Task: estimate the r²SCAN result for an O atom (bonded to 2 Ga and 1 Zn; 3.02 Å from the defect) at an O vacancy holding one H (charge -1; as H on metal; the missing O was bonded to 2 Ga and 1 Zn; nearest metals Ga at 1.6 Å, Zn at 1.8 Å, Ga at 3.1 Å, Zn at 3.4 Å and Ga at 3.5 Å) in a-GaZnO (Ga:Zn = 2:1) (remark: not checked against measurements; a learned potential made the glass; metals trap two of the electrons; without the cell's charged background, about 0.2 eV higher per unit of positive charge; with the core hole its sign may differ).
Answer: initial-state oxygen 1s core-electron binding energy minus its mean value in the film without defects -0.17 eV and initial-state chemical shift of the O 1s XPS binding energy from the same atom's defect-free value 0.08 eV

Q: What does RPBE//rev-vdW-DF2 give for the reaction Ru(hfac)2(CO)2(g) + 17 H2(g) → Ru(s) + 6 CO(g) + 6 CH4(g) + 12 HF(g) (hfac: hexafluoroacetylacetonate) (remark: this method missed its lab check, putting depositions too far uphill)?
A: The ΔEel for the reaction is -10.42 eV, the reaction free energy at 200 °C with each gas at 1 bar is -14.87 eV, the reaction free energy at 300 °C with each gas at 1 bar is -16.18 eV and the reaction free energy at 400 °C with each gas at 1 bar is -17.43 eV.

Task: estimate the r²SCAN result for an O atom (bonded to 3 In; 3.35 Å from the defect) at interstitial H (charge +1; as a hydroxyl; nearest metals In at 2.5 Å, Ga at 2.6 Å, Zn at 2.6 Å, In at 2.6 Å and In at 2.7 Å) in a-In–Ga–Zn–O with cation ratio In:Ga:Zn = 3:1:1 (remark: not checked against measurements; a learned potential made the glass; without the cell's charged background, about 0.2 eV higher per unit of positive charge; with the core hole its sign may differ).
Answer: initial-state oxygen 1s core-electron binding energy minus its mean value in the film without defects -0.02 eV and initial-state chemical shift of the O 1s XPS binding energy from the same atom's defect-free value 0.12 eV

Task: estimate the r²SCAN+rVV10//rev-vdW-DF2 result for the reaction Ti(Cp)* → Ti(cyclo[CCHCHCHCH])* + H* on Si/Ti-terminated Ti5Si3(0001) (remark: the same calculation in rev-vdW-DF2 missed its lab check; run without spin, with rev-vdW-DF2's change with spin added).
Answer: Ea from the adsorbed reactant 0.84 eV

Q: What does rev-vdW-DF2 give for the band of the bend of CH bonded to two C and two Mo (mixed with the C-C stretch of CH bonded to two C and Mo; the highest in wavenumber of 7 such; one mode per cell) at the reacting site after the step RuCp2 → Ru(C5H5)* + C5H5* on clean (110) surface of molybdenum (1.1 nm² surface cell) (remark: not checked against measurements; the product may have lower forms)?
A: The absolute IR intensity A per cell (E-field perpendicular to the surface) is 0.0 km/mol.

Task: estimate the r²SCAN on HSE06 geometries result for a defect pair of a missing oxygen atom and a substitutional arsenic impurity at the germanium site (v_O–As_Ge) in tetragonal GeO2 (charge 0, spin 1/2, about Cs symmetry, nucleus: As with 5 O at 1.90 to 2.00 Å, part of the defect, 2.79 Å from the atom with the most spin) (remark: this charge is never the stable one; the isotropic part lacks core polarization; in a test radical the isotropic part was over 25% off the all-electron value).
Answer: ⁷⁵As isotropic hyperfine coupling constant a_iso 2275 MHz and axial component T of the As-75 hyperfine tensor (A∥ = a_iso + 2T) -8.39 MHz

Q: What does RPBE//rev-vdW-DF2 give for atomic C adsorbed on Si-terminated TaSi2(10-12) precovered with 5.9 O per nm² (1.53 nm² cell) (remark: the same calculation in rev-vdW-DF2 missed its lab check on clean surfaces; the surface itself rearranges)?
A: The E_f (vs. CH4(g), H2(g)) is 1.85 eV and the weakening of adsorption relative to the clean surface (positive if weaker) is -0.41 eV.

Q: What does rev-vdW-DF2 give for the band of the free N-H stretch of weakly hydrogen-bonded NH2 bonded to Si (one mode per cell) at the reacting site before the step N-HfCl2(NH2)* + NH3 → N-HfCl(NH2)2* + HCl (earlier: HfCl4 binds at N-H and loses Cl as HCl, then NH3 replaces the grafted group's Cl with NH2, releasing HCl) on NH2/NH-terminated β-Si3N4(0001) (6.0 NH2 nm⁻², 6.0 NH nm⁻²) (1.5 nm² surface cell) (remark: not checked against measurements)?
A: The absolute IR intensity A per cell (E-field perpendicular to the surface) is 0.9 km/mol.

Task: estimate the BEEF-vdW on rev-vdW-DF2 geometries result for an ordered monolayer of the thiol C11H25NS (R-SH → RS* + ½ H2, R = 11-aminoundecyl) on uncoated NiAl(110) substrate (coverage 3.46 molecules nm⁻², 2 per surface cell) (remark: not checked against measurements).
Answer: ΔE_rxn per molecule (vs uncoated surface + gas, negative if favourable) -1.55 eV and substrate work function before coating 4.91 eV

Q: What does DD-PBE0 on HSE06 geometries give for Mn on Zr's site in monoclinic ZrO2 in P21/c (charge 0, spin 3/2, about C1 symmetry, nucleus: Zr with 7 O at 2.06 to 2.28 Å, 3.3 Å from the atom with the most spin) (remark: hardly checked against measurements for such a metal; the isotropic part is numerically unsure by about 3 MHz; the isotropic part lacks core polarization)?
A: The isotropic hyperfine parameter a for zirconium-91 is -3.52 MHz.

Task: estimate the r²SCAN+rVV10 result for an O atom (in C5H7O2; bonded to C, and to Hf of the surface; one of 2 alike) of reacted acetylacetone (enol) (split into C5H7O2 (on Hf) and H (on O)) on bare amorphous HfO2 (coverage 0.84 per nm²) (remark: one small patch, and a learned potential made the glass; other products may be lower).
Answer: O–C bond length 1.27 Å, distance from adsorbate O to the bonded surface Hf atom 2.10 Å and height h above the top non-H atom of the adsorbate-free slab 0.2 Å

Q: What does RPBE give for gallium at a substitutional site (Ga_Fe) in ferrite (Fe)?
A: The m_loc (solute) is -0.1 μ_B and the ΔM_tot (defective minus pristine cell) is -1.1 μ_B.

Task: estimate the r²SCAN result for zinc substituting for hafnium near the interface of amorphous HfO2 on amorphous InGaZn4O7 (1.7 Å into amorphous HfO2 from interface 1, site bonded to 7 O, EF at the VBM of amorphous InGaZn4O7, vs hcp Zn and hcp Hf) (remark: one site in one model; includes a wider rearrangement of the stack; not checked against measurements).
Answer: formation energy, charge state -1 9.93 eV

Task: estimate the PBEsol ΔSCF on r²SCAN+rVV10 geometries result for a surface Cu atom (bonded to 9 Cu, and to N of the adsorbate; 0.1 Å above the adsorbate-free surface's top heavy atom; one of 3 alike) beside the adsorbed product of the step NMe2* → NMe* + CH3* (earlier: NMe2 is adsorbed alone) on clean (111) surface of copper (adsorbed at an areal density of 1.14/nm²) (remark: its lab check passed, but had no case like this; the product may have lower forms).
Answer: Cu 2p3/2 binding energy (referenced to the Fermi level, calibrated to one measured line) 932.61 eV and Cu 2p3/2 binding energy shift relative to the substrate peak -0.20 eV

Task: estimate the rev-vdW-DF2 result for an ordered monolayer of the thiol C4H10S (R-SH → RS* + ½ H2, R = butyl) on bare tetragonal W2N(001), of the β-Mo2N type (coverage 3.64 molecules nm⁻², 2 per surface cell) (remark: not checked against measurements; the uncoated surface has a lower, rebuilt form).
Answer: ΔE_rxn per molecule (vs uncoated surface + gas, negative if favourable) -2.52 eV and area-normalised energy of reaction between the uncoated substrate and the vapour (negative when exothermic) -9.2 eV/nm²

Task: estimate the HSE result for K on Ga's site in wurtzite GaN in P63mc (charge +1, spin 3/2, about Cs symmetry, nucleus: Ga with 4 N at 1.93 to 1.95 Å, 1.95 Å from the atom with the most spin, mean of 2 alike) (remark: a state with opposed spins is lower; the ground state is unsure; the isotropic part lacks core polarization).
Answer: A_iso(⁶⁹Ga) -29.9 MHz and axial hyperfine coupling constant b of ⁶⁹Ga (with A∥ = a + 2b) 0.43 MHz

Q: What does HSE06 on r²SCAN geometries give for a Ga atom (neighbours O at 1.89, 1.91, 1.99 and 2.06 Å; H at 1.58 Å; nearest metal In at 2.99 Å; 1.58 Å from the defect) at an O vacancy holding one H (charge -1; as H on metal; the missing O was bonded to 2 Ga; nearest metals Ga at 1.9 Å, Ga at 2.3 Å, Zn at 2.6 Å, Ga at 2.9 Å and Zn at 3.0 Å) in a-In–Ga–Zn–O with cation ratio In:Ga:Zn = 1:4:1 (remark: such values missed their lab check; a learned potential made the glass; metals trap two of the electrons, and in HSE06 such forms are almost never as stable as charge +1)?
A: The ⁷¹Ga quadrupolar coupling constant C_Q is -20.5 MHz and the asymmetry parameter of the nuclear quadrupole interaction is 0.10.

Task: estimate the HSE result for La on Zr's site next to interstitial H in ZrSiO4 in I41/amd (in its lowest form at each charge) (remark: the pair may not be bound; not checked against measurements).
Answer: lowest principal elastic dipole moment at charge -2 and EF = Ev (positive sign: defect expands the lattice) 26.2 eV, second-largest principal value of the elastic dipole tensor Pij at q = -2 with the Fermi level at the valence band edge (positive sign for expansion) 29.1 eV and maximum eigenvalue of the elastic dipole tensor Pij for q = -2 and EF = E_VBM (positive = expansive) 33.3 eV

Q: What does HSE give for Al_In with added F near the a-HfO2/a-In2O3 interface (within non-crystalline In2O3, 3.0 Å from interface no. 1) (remark: one site in one model; not checked against measurements)?
A: The fluorine binding energy with respect to interstitial F 5.8 Å into amorphous In2O3 (positive = bound), Fermi level at the valence-band maximum of amorphous In2O3 is 0.44 eV and the fluorine binding energy with respect to interstitial F 5.8 Å into amorphous In2O3 (positive = bound), Fermi level in the middle of the amorphous In2O3 band gap is 0.44 eV.

Q: What does PBEsol ΔSCF on r²SCAN+rVV10 geometries give for a Ti atom (in C6H18N3O3Ti; bonded to 3 N, and to O of the surface) of the adsorbed product of the step O-Ti(NMe2)3* + O3 → O-Ti(NMe2)2(NMeCH2-OOOH)* (earlier: Ti(NMe2)4 binds at O-H and loses NMe2 as HNMe2) on hydroxylated anatase TiO2(001) at a terminal OH coverage of 4.7 nm⁻² (adsorbed at an areal density of 0.78/nm²) (remark: its lab check passed, but had no case like this; the real surface's full reconstruction is left out; its calibration, in a metal, may not carry over; the product may have lower forms; less sure for a transition metal in a compound)?
A: The binding energy Eb of the titanium 2p3/2 level with respect to the vacuum level of the surface without adsorbates (calibrated to one measured line) is 461.12 eV.

Q: What does r²SCAN give for diffusion of the Ga_Ca-v_Ca complex in cubic CaF2 (path: the lowest for long-range travel, charge -1) (remark: not checked against measurements)?
A: The migration barrier Em is 1.74 eV.

Task: estimate the binary-encounter-Bethe (BEB) theory on G0W0 levels//ωB97X-D3(BJ) result for gaseous SnCl2(NH2) (name: amidodichlorotin) (remark: this method missed its lab check).
Answer: peak electron-impact TICS 13.7 Å²

Q: What does r²SCAN give for an O atom (of a hydroxyl; neighbours Zn at 2.06 Å (which has 4 O), In at 2.17 Å (5 O), In at 2.50 Å (6 O); H at 0.985 Å; 0.98 Å from the defect) at two interstitial H from a split H2 (charge 0; as one H on metal and a hydroxyl; the metals nearest to either H are Zn at 1.7 Å, Zn at 1.8 Å, Zn at 2.2 Å, In at 2.6 Å and In at 2.8 Å) in a-In–Ga–Zn–O with cation ratio In:Ga:Zn = 2:1:3 (remark: such values missed their lab check; a learned potential made the glass)?
A: The ¹⁷O quadrupole coupling C_Q (eQV_zz/h) is -4.71 MHz and the asymmetry parameter of the nuclear quadrupole interaction is 0.42.

Task: estimate the r²SCAN+rVV10 result for bilayer of CdI2-type ZnBr2 on SnS2 with parallel layers in AbC/AbC stacking (site order bottom to top, uppercase = anion, coherently strained layers) (remark: not checked against measurements).
Answer: vacuum-aligned VBM (top-side vacuum, at fractional distance 0.32 from Γ to M) -7.073 eV, layer 1 contribution to the VBM (layers counted from the bottom) 96 %, layer 2 contribution to the VBM (layers counted from the bottom) 4 %, M-valley conduction band edge Ec relative to the vacuum level on the upper side -5.097 eV, layer 1 contribution to the CBM (layers counted from the bottom) 98 % and layer 2 contribution to the CBM (layers counted from the bottom) 2 %